Computed values

Q: What does r2SCAN+SOC give for the (110) surface of AuCu2 [I4/mmm] (6.5 Å film)?
A: The calculated band gap is 0.0 eV.

Q: What does TM give for Hf3ScGe4Sb4 [I4mm]?
A: The calculated band gap is 0.0 eV.

Task: estimate the HSE result for a (001) slab of Cu2ZrS3 [C2/m, #12] (film 6.4 angstroms in thickness).
Answer: calculated band gap 1.4 eV

Q: What does rev-vdW-DF2 give for a 2D sheet of InSbS4 [P2/m, #10] (2-layer slab)?
A: The calculated band gap is 0.2 eV.

Task: estimate the HSE result for a (11-20) slab of Ti2TaNbC3 [R3m, #160] (film 4.6 angstroms in thickness).
Answer: calculated band gap 0.0 eV

Q: What does MS0 give for a (10-10) slab of NiCuAl4 [P-3m1, #164] (film 4.9 angstroms in thickness)?
A: The calculated band gap is 0.0 eV.

Task: estimate the r2SCAN+D3(BJ) result for the (110) surface of AgCu7 [P4/mmm] (7.4 Å film).
Answer: calculated band gap 0.0 eV

Task: estimate the HSE result for La4Co2PdAuC2 [I4/mmm, #139].
Answer: calculated band gap 0.0 eV

Q: What does HSE give for a (100) slab of Pd4Au4Ag [I4/mmm, #139] (film 8.4 angstroms in thickness)?
A: The calculated band gap is 0.0 eV.

Q: What does HSE give for CsRbAgAuSSe [P1] (remark: doubtful: the cells may differ in a second way, such as a distortion that only some of them made, so their differences needn't come from the stated change)?
A: The calculated band gap is 2.7 eV.

Q: What does HSE give for a (11-20) slab of LaZrPd2Sb2 [P-3m1, #164] (film 9.1 angstroms in thickness)?
A: The calculated band gap is 0.0 eV.

Q: What does HSE03 give for a (110)-oriented film of PbZrF6 (≈9 Å thick, F → H substitution at the outermost F sites)?
A: The calculated band gap is 3.9 eV.

Task: estimate the HSEsol result for MnCoPd2Ni8 [P-1].
Answer: calculated band gap 0.0 eV

Task: estimate the HSE result for the (0001) surface of Sc4Pd2Al [R-3m] (22.0 Å film).
Answer: calculated band gap 0.0 eV

Q: What does HISS give for the (110) surface of HfTaW2Si2 [Fmm2] (6.5 Å film)?
A: The calculated band gap is 0.0 eV.

Task: estimate the HSE06@PBE result for a 2D sheet of ordered W0.5Mo0.5S0.5Se1.5 [Pm, #6] (2-layer slab).
Answer: calculated band gap 1.6 eV

Q: What does HSE12s give for a (100) slab of La4Sn2O [I4/mmm, #139] (film 12.1 angstroms in thickness)?
A: The calculated band gap is 0.0 eV.

Q: What does r2SCAN+SOC give for a (10-10) slab of Sc3PtGa5 [P-62m, #189] (film 22.9 angstroms in thickness)?
A: The calculated band gap is 0.0 eV.

Task: estimate the r²SCAN result for a (11-20) slab of ordered Cd0.4Zn0.6S0.2Te0.8 [R3m, #160] (film 4.3 angstroms in thickness).
Answer: calculated band gap 2.7 eV

Q: What does HSE give for a (001) film of Sr2NF (about 13 Å thick, with Cl for the outermost F)?
A: The calculated band gap is 2.2 eV.

Q: What does HSE give for KSO4 [P-1, #2] (remark: doubtful: it relaxed to a cell whose proportions differ from the given one's by over 8%)?
A: The calculated band gap is 6.7 eV.

Q: What does HSE give for CdSn3Te4 [P4/mmm, #123]?
A: The calculated band gap is 0.0 eV.
When CdSn3Te4 (rock salt, Fm-3m) is measured, the optical gap is 0.8 eV (film, 298 K, direct, approximate, optical transmission).

Task: estimate the HSE result for the (001) surface of PtCu4 [I4/m] (3.7 Å film).
Answer: calculated band gap 0.0 eV

Q: What does HSE12s give for a (100) slab of ordered W0.75Mo0.25 [I4/mmm, #139] (film 11.1 angstroms in thickness)?
A: The calculated band gap is 0.0 eV.

Q: What does LDA give for a (10-11) slab of Ba2Au3 [R-3m, #166] (film 12.2 angstroms in thickness)?
A: The calculated band gap is 0.0 eV.

Task: estimate the HSE result for TaW [R3].
Answer: calculated band gap 0.0 eV

Q: What does HSE give for MnP-type RhSb?
A: The calculated band gap is 0.0 eV.

Q: What does GAM give for the (10-10) surface of Ti2Si [P-62m] (5.9 Å film)?
A: The calculated band gap is 0.0 eV.

Task: estimate the SCAN+rVV10 result for the (010) surface of PbO2 [Pnnm] (12.5 Å film).
Answer: calculated band gap 0.4 eV
In the lab, bulk PbO2 (β, P42/mnm) shows an optical gap of 1.7 eV.

Q: What does HSE12s give for the (101) surface of anatase TiO2 [I41/amd] (14.0 Å film)?
A: The calculated band gap is 4.3 eV.
As measured, bulk TiO2 (anatase, I41/amd) has a band gap of 3.2 eV (bulk value).

Q: What does rev-vdW-DF2 give for a (100) slab of Sr2Pt2Sn [C2/c, #15] (film 9.8 angstroms in thickness)?
A: The calculated band gap is 0.0 eV.

Task: estimate the HSE result for MgPd4Sn2 [R-3m, #166].
Answer: calculated band gap 0.0 eV